[TASK on r²SCAN geometries] Sn-doped 3C-SiC (F-43m) with 6.25% of the C sites substituted (3.0×10²¹ cm⁻³), periodic array of neutral dopants, at the undoped r2SCAN lattice, no spin-orbit coupling (remark: not checked against measurements; the doped cell is a semimetal; the valence band edge is ill-defined): calculated mean energy of the lowest impurity band in the gap (above the valence band edge) = 0.50 eV, calculated bottom of the lowest impurity band in the gap (above the valence band edge) = 0.26 eV, calculated top of the lowest impurity band in the gap (above the valence band edge) = 1.20 eV, filling of the lowest impurity band in the gap = 100 %, share on Sn of the lowest impurity band in the gap = 36 %, share on Sn's neighbors of the lowest impurity band in the gap = 22 %
[HSE06 on r²SCAN geometries] β-Ga2O3 (C2/m) with I on 2.78% of the O sites (1.6×10²¹ cm⁻³), periodic array of neutral dopants, site beside 3 Ga (1 of them tetrahedral), at the undoped r2SCAN lattice, no spin-orbit coupling (remark: not checked against measurements; forms that distort the whole host were lower): calculated mean energy of the lowest impurity band in the gap (above the valence band edge) = 0.77 eV, calculated bottom of the lowest impurity band in the gap (above the valence band edge) = 0.62 eV, calculated top of the lowest impurity band in the gap (above the valence band edge) = 1.03 eV, filling of the lowest impurity band in the gap = 100 %, share on I of the lowest impurity band in the gap = 40 %, share on I's neighbors of the lowest impurity band in the gap = 6 %
[LAK on r²SCAN geometries] ZnO (P63mc) with Se on 6.25% of the O sites (2.6×10²¹ cm⁻³), periodic array of neutral dopants, at the undoped r2SCAN lattice, no spin-orbit coupling (remark: not checked against measurements; the valence band edge is ill-defined): calculated mean energy of the lowest impurity band in the gap (above the valence band edge) = 0.07 eV, calculated bottom of the lowest impurity band in the gap (above the valence band edge) = -0.11 eV, calculated top of the lowest impurity band in the gap (above the valence band edge) = 0.64 eV, filling of the lowest impurity band in the gap = 100 %, share on Se of the lowest impurity band in the gap = 26 %, share on Se's neighbors of the lowest impurity band in the gap = 22 %
[r²SCAN] 4H-SiC (P63mc) with Te on 2.78% of the C sites (1.3×10²¹ cm⁻³), periodic array of neutral dopants, site beside 4 Si (hexagonal), at the undoped r2SCAN lattice, site symmetry m, no spin-orbit coupling (remark: not checked against measurements; another form is close in energy, and other methods may prefer it; the valence band edge is ill-defined): calculated mean energy of the lowest impurity band in the gap (above the valence band edge) = 0.11 eV, calculated bottom of the lowest impurity band in the gap (above the valence band edge) = -0.25 eV, calculated top of the lowest impurity band in the gap (above the valence band edge) = 0.50 eV, filling of the lowest impurity band in the gap = 100 %, share on Te of the lowest impurity band in the gap = 26 %, share on Te's neighbors of the lowest impurity band in the gap = 8 %
[TASK on r²SCAN geometries] SnO2 (P42/mnm) with a substitutional selenium concentration of 1.1×10²¹ cm⁻³ (2.08% of the oxygen positions), periodic array of neutral dopants, at the undoped r2SCAN lattice, site symmetry m, no spin-orbit coupling (remark: not checked against measurements; another form is close in energy, and other methods may prefer it): calculated mean energy of the lowest impurity band in the gap (above the valence band edge) = 0.30 eV, calculated bottom of the lowest impurity band in the gap (above the valence band edge) = 0.25 eV, calculated top of the lowest impurity band in the gap (above the valence band edge) = 0.37 eV, filling of the lowest impurity band in the gap = 100 %, share on Se of the lowest impurity band in the gap = 24 %, share on Se's neighbors of the lowest impurity band in the gap = 9 %
[HSE06 on r²SCAN geometries] 1.3×10²¹ cm⁻³ Ge-doped SiC (polytype 4H, P63mc, C-site dopant fraction 2.78%), periodic array of neutral dopants, site beside 4 Si (quasi-cubic), at the undoped r2SCAN lattice, site symmetry 3m, no spin-orbit coupling (remark: not checked against measurements; another form is close in energy, and other methods may prefer it; the valence band edge is ill-defined): calculated mean energy of the lowest impurity band in the gap (above the valence band edge) = 0.25 eV, calculated bottom of the lowest impurity band in the gap (above the valence band edge) = 0.09 eV, calculated top of the lowest impurity band in the gap (above the valence band edge) = 0.72 eV, filling of the lowest impurity band in the gap = 100 %, share on Ge of the lowest impurity band in the gap = 27 %, share on Ge's neighbors of the lowest impurity band in the gap = 18 %
[LAK on r²SCAN geometries] 4H-SiC (P63mc) with Sb on 2.78% of the C sites (1.3×10²¹ cm⁻³), periodic array of neutral dopants, site beside 4 Si (hexagonal), at the undoped r2SCAN lattice, site symmetry 3m, no spin-orbit coupling (remark: not checked against measurements; another form is close in energy, and other methods may prefer it; the valence band edge is ill-defined): calculated mean energy of the lowest impurity band in the gap (above the valence band edge) = 0.08 eV, calculated bottom of the lowest impurity band in the gap (above the valence band edge) = -0.17 eV, calculated top of the lowest impurity band in the gap (above the valence band edge) = 0.70 eV, filling of the lowest impurity band in the gap = 100 %, share on Sb of the lowest impurity band in the gap = 30 %, share on Sb's neighbors of the lowest impurity band in the gap = 12 %